First-principles data

r²SCAN+rVV10 gives a surface Al atom (bonded to 4 O, and to Cl of the adsorbate; 1.0 Å below the adsorbate-free surface's top heavy atom) beside reacted AlMe2Cl (split into C2H6Al (on Al and O) and Cl (on Al)) on clean amorphous Al2O3 surface (coverage 0.90 × 10¹⁴ cm⁻²) (remark: one small patch, and a learned potential made the glass; other products may be lower) a d_min(Al–O) of 1.81 Å, a largest bonded Al–O distance of 1.91 Å and an Al(surface)-Cl(adsorbate) bond distance of 2.21 Å.